{"formula": "gaseous PClBr2⁺", "case": "doublet, cation of: dibromochlorophosphine", "xc": "ωB97X-D3(BJ)", "net Hirshfeld charge on the P atom [e]": 0.38, "net Hirshfeld charge on the Cl atom [e]": 0.16, "Hirshfeld atomic charge of each Br [e]": 0.23, "spin population (Hirshfeld) of the phosphorus atom": 0.50, "spin population (Hirshfeld) of the chlorine atom": 0.14, "Hirshfeld spin population on each Br atom": 0.18}
{"formula": "gaseous PH(OMe)", "case": "name: hydrido(methoxo)phosphorus", "xc": "ωB97X-D3(BJ)", "net Hirshfeld charge on the P atom [e]": 0.09, "Hirshfeld (stockholder) charge of the terminal H directly attached to the central P [e]": -0.01, "net Hirshfeld charge on the methoxide ligand [e]": -0.08, "spin population (Hirshfeld) of the phosphorus atom": 0.81, "Hirshfeld atomic spin population of the lone hydrogen atom on the central phosphorus": 0.03, "Hirshfeld spin pop. on OMe": 0.16}
{"formula": "gaseous P(NMe2)⁺", "case": "doublet, cation of: (dimethylamido)phosphorus", "xc": "ωB97X-D3(BJ)", "net Hirshfeld charge on the P atom [e]": 0.55, "Hirshfeld (stockholder) charge on the dimethylamido moiety [e]": 0.45, "spin population (Hirshfeld) of the phosphorus atom": 0.91, "NMe2 Hirshfeld spin population": 0.09}
{"formula": "gaseous PMe2(SMe)", "case": "name: (methanethiolato)dimethylphosphine", "xc": "ωB97X-D3(BJ)", "net Hirshfeld charge on the P atom [e]": 0.10, "net Hirshfeld charge of each methyl (CH3) ligand [e]": -0.02, "Hirshfeld charge on the methanethiolato ligand [e]": -0.06}
{"formula": "gaseous PF2", "case": "name: phosphorus difluoride", "xc": "ωB97X-D3(BJ)", "net Hirshfeld charge on the P atom [e]": 0.28, "Hirshfeld atomic charge of each F [e]": -0.14, "spin population (Hirshfeld) of the phosphorus atom": 0.83, "Hirshfeld spin population on each F atom": 0.09}
{"formula": "gaseous PPhCl2", "case": "name: dichloro(phenyl)phosphine", "xc": "ωB97X-D3(BJ)", "net Hirshfeld charge on the P atom [e]": 0.20, "Hirshfeld charge on the phenyl ligand [e]": 0.01, "Hirshfeld atomic charge of each Cl [e]": -0.10}
{"formula": "gaseous PO(OMe)⁺", "case": "doublet, cation of: methoxooxophosphorus", "xc": "ωB97X-D3(BJ)", "net Hirshfeld charge on the P atom [e]": 0.82, "Hirshfeld (stockholder) charge of the terminal O directly attached to the central P [e]": -0.12, "net Hirshfeld charge on the methoxide ligand [e]": 0.30, "spin population (Hirshfeld) of the phosphorus atom": 0.51, "Hirshfeld atomic spin population of the lone oxygen atom on the central phosphorus": 0.31, "Hirshfeld spin pop. on OMe": 0.18}
{"formula": "gaseous POBr3", "case": "name: tribromooxophosphorus", "xc": "ωB97X-D3(BJ)", "net Hirshfeld charge on the P atom [e]": 0.34, "net Hirshfeld charge on the O atom [e]": -0.36, "Hirshfeld atomic charge of each Br [e]": 0.01}
{"formula": "gaseous P(iPr)Cl2⁻", "case": "doublet, anion of: dichloro(isopropyl)phosphine", "xc": "ωB97X-D3(BJ)", "net Hirshfeld charge on the P atom [e]": 0.04, "q_Hirshfeld(iPr) [e]": -0.23, "least positive Hirshfeld partial charge among the chlorine atoms [e]": -0.45, "most positive Cl net atomic charge by Hirshfeld partitioning [e]": -0.36, "spin population (Hirshfeld) of the phosphorus atom": 0.74, "Hirshfeld spin population on the isopropyl ligand": 0.09}
{"formula": "gaseous PMe2⁺", "case": "singlet, cation of: dimethylphosphorus", "xc": "ωB97X-D3(BJ)", "net Hirshfeld charge on the P atom [e]": 0.58, "net Hirshfeld charge of each methyl (CH3) ligand [e]": 0.21}
{"formula": "gaseous PO2Cl", "case": "name: chlorodioxophosphorus", "xc": "ωB97X-D3(BJ)", "net Hirshfeld charge on the P atom [e]": 0.58, "Hirshfeld atomic charge of each O [e]": -0.31, "net Hirshfeld charge on the Cl atom [e]": 0.04}
{"formula": "gaseous PH2(NEt2)⁺", "case": "doublet, cation of: (diethylamino)phosphine", "xc": "ωB97X-D3(BJ)", "net Hirshfeld charge on the P atom [e]": 0.36, "Hirshfeld charge q per single-atom H ligand on the central P [e]": 0.06, "q_Hirshfeld(NEt2) [e]": 0.52, "spin population (Hirshfeld) of the phosphorus atom": 0.33, "Hirshfeld spin population of each monatomic H ligand on the central P": 0.04, "spin population on the NEt₂ group from Hirshfeld partitioning": 0.59}
{"formula": "gaseous PCl2Br⁺", "case": "doublet, cation of: bromodichlorophosphine", "xc": "ωB97X-D3(BJ)", "net Hirshfeld charge on the P atom [e]": 0.41, "Hirshfeld atomic charge of each Cl [e]": 0.17, "net Hirshfeld charge on the Br atom [e]": 0.24, "spin population (Hirshfeld) of the phosphorus atom": 0.52, "Hirshfeld spin population on each Cl atom": 0.14, "spin population (Hirshfeld) of the bromine atom": 0.19}
{"formula": "gaseous PHMe⁻", "case": "singlet, anion of: hydrido(methyl)phosphorus", "xc": "ωB97X-D3(BJ)", "net Hirshfeld charge on the P atom [e]": -0.64, "Hirshfeld (stockholder) charge of the terminal H directly attached to the central P [e]": -0.10, "total Hirshfeld charge of the methyl group [e]": -0.26}
{"formula": "gaseous PClBr2⁻", "case": "doublet, anion of: dibromochlorophosphine", "xc": "ωB97X-D3(BJ)", "net Hirshfeld charge on the P atom [e]": 0.06, "net Hirshfeld charge on the Cl atom [e]": -0.16, "Hirshfeld atomic charge of each Br [e]": -0.45, "spin population (Hirshfeld) of the phosphorus atom": 0.75, "spin population (Hirshfeld) of the chlorine atom": 0.10, "Hirshfeld spin population on each Br atom": 0.07}
{"formula": "gaseous PH2(OSiMe3)⁺", "case": "doublet, cation of: (trimethylsiloxy)phosphine", "xc": "ωB97X-D3(BJ)", "net Hirshfeld charge on the P atom [e]": 0.56, "Hirshfeld charge q per single-atom H ligand on the central P [e]": 0.08, "Hirshfeld charge on the trimethylsiloxo ligand [e]": 0.28, "spin population (Hirshfeld) of the phosphorus atom": 0.67, "Hirshfeld spin population of each monatomic H ligand on the central P": 0.06, "Hirshfeld spin population on the trimethylsiloxo ligand": 0.21}
{"formula": "gaseous PEt3⁺", "case": "doublet, cation of: triethylphosphine", "xc": "ωB97X-D3(BJ)", "net Hirshfeld charge on the P atom [e]": 0.45, "Hirshfeld charge per ethyl ligand [e]": 0.18, "spin population (Hirshfeld) of the phosphorus atom": 0.71, "Hirshfeld spin population on each ethyl ligand": 0.1}
{"formula": "gaseous PO⁺", "case": "singlet, cation of: phosphorus monoxide", "xc": "ωB97X-D3(BJ)", "net Hirshfeld charge on the P atom [e]": 1.06, "net Hirshfeld charge on the O atom [e]": -0.06}
{"formula": "gaseous PPhCl2⁺", "case": "doublet, cation of: dichloro(phenyl)phosphine", "xc": "ωB97X-D3(BJ)", "net Hirshfeld charge on the P atom [e]": 0.42, "Hirshfeld charge on the phenyl ligand [e]": 0.34, "Hirshfeld atomic charge of each Cl [e]": 0.12, "spin population (Hirshfeld) of the phosphorus atom": 0.52, "Hirshfeld spin population on the phenyl ligand": 0.23, "Hirshfeld spin population on each Cl atom": 0.13}
{"formula": "gaseous PH2(NHMe)⁺", "case": "doublet, cation of: (methylamino)phosphine", "xc": "ωB97X-D3(BJ)", "net Hirshfeld charge on the P atom [e]": 0.46, "Hirshfeld charge q per single-atom H ligand on the central P [e]": 0.08, "Hirshfeld charge on the methylamido ligand [e]": 0.37, "spin population (Hirshfeld) of the phosphorus atom": 0.47, "Hirshfeld spin population of each monatomic H ligand on the central P": 0.05, "Hirshfeld spin population on the methylamido ligand": 0.42}
{"formula": "gaseous PCl2(NEt2)", "case": "name: dichloro(diethylamino)phosphine", "xc": "ωB97X-D3(BJ)", "net Hirshfeld charge on the P atom [e]": 0.22, "least positive Hirshfeld partial charge among the chlorine atoms [e]": -0.14, "most positive Cl net atomic charge by Hirshfeld partitioning [e]": -0.11, "q_Hirshfeld(NEt2) [e]": 0.03}
{"formula": "gaseous PS⁺", "case": "singlet, cation of: phosphorus monosulfide", "xc": "ωB97X-D3(BJ)", "net Hirshfeld charge on the P atom [e]": 0.66, "net Hirshfeld charge on the S atom [e]": 0.34}
{"formula": "gaseous PMe2(NCO)", "case": "name: (isocyanato)dimethylphosphine", "xc": "ωB97X-D3(BJ)", "net Hirshfeld charge on the P atom [e]": 0.20, "net Hirshfeld charge of each methyl (CH3) ligand [e]": -0.01, "Hirshfeld charge on the isocyanato ligand [e]": -0.19}
{"formula": "gaseous P(NCO)3⁻", "case": "doublet, anion of: tris(isocyanato)phosphine", "xc": "ωB97X-D3(BJ)", "net Hirshfeld charge on the P atom [e]": 0.25, "least positive Hirshfeld charge on one isocyanato ligand [e]": -0.48, "most positive Hirshfeld charge on one isocyanato ligand [e]": -0.29, "spin population (Hirshfeld) of the phosphorus atom": 0.04, "lowest Hirshfeld spin population on one isocyanato ligand": 0.00, "highest Hirshfeld spin population on one isocyanato ligand": 0.48}